DFT results

DFT-r2SCAN predicts that hexagonal Hf2V3Co in P63/mmc, no. 194 has a surface energy weighted by Wulff facet area fractions of 2.46 J/m2, a Wulff shape flatness of 1, a degree of elongation of the equilibrium particle shape of 1.14 and a 5 nm particle formation energy of 0.157 eV atom⁻¹.

DFT-r2SCAN gives Ho3CuSi2 in Pnma a volumetric mass density of 7.82 g/cm³, an energy relative to competing phases of -1 meV per atom and an electronic DOS g(E_F) of 0.58 per eV per atom.

DFT-r2SCAN gives LuYO3 in P3m1 a modulus of elasticity in shear of 48 GPa and an elastic modulus of 131 GPa.

r2SCAN+rVV10 gives hexagonal Zr5Sn3O in P63/mcm, no. 193 a modulus of elasticity in shear of 71 GPa and an elastic modulus of 181 GPa.

r2SCAN+rVV10 gives orthorhombic MgCuAl3 in Pmma, no. 51 a volumetric mass density of 3.41 g/cm³, an energy relative to competing phases of 28 meV per atom, a cohesive energy of 3.55 eV atom⁻¹ and an electronic DOS g(E_F) of 0.25 per eV per atom.

r2SCAN+rVV10 predicts that the (210) surface of BaIrAs in P213 has a surface energy σ of 1.15 J/m2.

DFT-r2SCAN predicts that rhombohedral ordered Hf0.5Zr0.5N in R-3m, no. 166 has a volumetric mass density of 10.44 g/cm³, a cohesive energy of 7.33 eV atom⁻¹ and an electronic DOS g(E_F) of 0.31 per eV per atom.

DFT-r2SCAN gives hexagonal ZrPdZn (10-12) in P63/mmc, no. 194 a workfunction of 4.05 eV.

DFT-r2SCAN gives Cu2Sb-type manganese aluminum germanide (001) a surface energy σ of 1.27 J/m2.

DFT-HSE06 predicts that monoclinic Tl2Pt5S6 in P21/c, no. 14 has a calculated band gap of 1.64 eV.

the study of a defect (r2SCAN, against HSE06's band edges) gives the nickel interstitial (Ni_{i}) in zinc(II) oxide an energy of formation of the defect with the Fermi energy at the gap centre, in the growth limit that favours it of 1.53 eV and an interstitial E_f at E_F = E_g/2 (elemental chemical potential) of 1.53 eV.

DFT-r2SCAN predicts that Ga7AlAs8 in F-43m has a mean atomic volume of 22.8 A^3/atom.

DFT-r2SCAN gives tetragonal ScHf4N4 in I4/m, no. 87 a degree of elongation of the equilibrium particle shape of 1, a Wulff shape flatness of 1.01, a relative area of the most exposed facet family in the Wulff construction of 59.1 %, a surface energy weighted by Wulff facet area fractions of 1.70 J/m2, a 5 nm particle formation energy of -1.556 eV atom⁻¹ and a sphericity of the equilibrium crystal shape of 0.83.

DFT-HSE06 gives reidite (ZrSiO4) in I41/a a calculated minimum direct energy gap of 6.14 eV, a calculated band gap with SOC of 6.03 eV, a volumetric mass density of 5.19 g/cm³ and an energy relative to competing phases of 78 meV per atom. As measured, ZrSiO4 (I41/a) has a density of 5.16 g/cm³ (reidite, scheelite type). As measured, ZrSiO4 (body-centred tetragonal, I41/amd) has a band gap of 6.5 eV (approximate experimental value).

DFT-r2SCAN gives hexagonal Sr3CrN3 in P63/m, no. 176 a mean atomic volume of 19.6 A^3/atom.

RPBE predicts that orthorhombic Sr2Rh5B4 (010) in Fmmm, no. 69 has an energy of hydrogen adsorption with the revised Perdew–Burke–Ernzerhof (RPBE) functional of -0.88 eV, an energy of sulfur adsorption with the revised Perdew–Burke–Ernzerhof (RPBE) functional of -2.51 eV and a RPBE adsorption energy difference E_ads(H) − E_ads(S) of 1.63 eV.